First-principles data

AM05 run on IrPt3 in No. 47 finished: enthalpy of formation = 0.06 eV/atom
PBEsol run on Mg5Se2STe2 in No. 8 finished: enthalpy of formation = -1.08 eV/atom
MACE-MPA-0 (machine-learned potential) run on Ba3ZnO4 in No. 167 finished: enthalpy of formation = -2.36 eV/atom
LDA run on Ti6GeSi2 in No. 189 finished: enthalpy of formation = -0.71 eV/atom
r2SCAN+D3(BJ)-ATM run on Cu2In in No. 160 finished: enthalpy of formation = 0.23 eV/atom [experiment: Cu2In (η, P63/mmc): formation enthalpy -24 kJ/mol]
r²SCAN run on Cs2Pb2Br3Cl3 in No. 8 finished: enthalpy of formation = -1.69 eV/atom
LDA run on BeMg3STe3 in No. 160 finished: enthalpy of formation = -0.82 eV/atom
PBEsol run on Ag2UO4 in I4/mmm finished: enthalpy of formation = -1.67 eV/atom